rev-vdW-DF2 gives the reaction H2O* → OH* + H* on Ir(111) precovered with 3.1 acac per nm² (1.61 nm² cell, acac: acetylacetonate) (remark: the layer has a lower arrangement that the search missed; the barrier may be too high, as the path starts above the reactants' lowest state; counts from the reactant's rearranged layer; the top may be too high, as its layer is in a higher form than the reactant's; the search may have missed a lower arrangement of the layer) an O-H bond length in the transition state (breaking bond) of 1.42 angstrom, an absolute value of the transition-state imaginary frequency, frozen slab of 1055 cm⁻¹, a net atomic Bader charges summed over the adsorbate in the transition state of -0.22 e and an E_ZPE(TS) − E_ZPE(IS) of -0.20 eV. rev-vdW-DF2 predicts that the reaction CH3OH* → CH3O* + H* on Mo(110) precovered with 4.5 N(CH3)2 per nm² (1.12 nm² cell) (remark: the layer rearranges into a higher form than its reference, and a lower one may exist) has an O-H bond length in the transition state (breaking bond) of 1.15 angstrom, an absolute value of the transition-state imaginary frequency, frozen slab of 773 cm⁻¹, a net atomic Bader charges summed over the adsorbate in the transition state of -0.36 e and an E_ZPE(TS) − E_ZPE(IS) of -0.16 eV. rev-vdW-DF2 predicts that H2O* → OH* + H* on Ru(10-15) precovered with 5.9 C2H5/nm² (A = 1.35 nm²) (remark: the layer has a lower arrangement that the search missed; the search may have missed a lower arrangement of the layer) has an O-H bond length in the transition state (breaking bond) of 1.33 angstrom, an absolute value of the transition-state imaginary frequency, frozen slab of 1199 cm⁻¹, a net atomic Bader charges summed over the adsorbate in the transition state of -0.30 e and an E_ZPE(TS) − E_ZPE(IS) of -0.18 eV. rev-vdW-DF2 gives the surface reaction of acac ligands with adsorbed CH3CH2OH to adsorbed Hacac and CH3CH2O on Pt(111) (Hacac: acetylacetone (enol), acac: acetylacetonate) an O-H bond length in the transition state (breaking bond) of 1.22 angstrom, a length of the forming O-H bond in the transition state of 1.21 angstrom, an absolute value of the transition-state imaginary frequency, frozen slab of 797 cm⁻¹, a net atomic Bader charges summed over the adsorbate in the transition state of -0.24 e and an E_ZPE(TS) − E_ZPE(IS) of -0.12 eV. rev-vdW-DF2 predicts that the reaction OH* → H* + O* on Si-terminated Mo3Si(110) precovered with 17.7 Si per nm² (1.35 nm² cell) (remark: the search may have missed a lower arrangement of the layer; the barrier may be too low, as DFT didn't follow the whole path) has an O-H bond length in the transition state (breaking bond) of 1.62 angstrom, an absolute value of the transition-state imaginary frequency, frozen slab of 455 cm⁻¹, a net atomic Bader charges summed over the adsorbate in the transition state of -1.63 e and an E_ZPE(TS) − E_ZPE(IS) of -0.15 eV. rev-vdW-DF2 predicts that CH3OH* → CH3O* + H* on Cp-precovered Rh(211) (1.7 Cp/nm²) (A = 1.78 nm²) (remark: the search may have missed a lower arrangement of the layer) has an O-H bond length in the transition state (breaking bond) of 1.35 angstrom, an absolute value of the transition-state imaginary frequency, frozen slab of 1141 cm⁻¹, a net atomic Bader charges summed over the adsorbate in the transition state of -0.24 e and an E_ZPE(TS) − E_ZPE(IS) of -0.21 eV.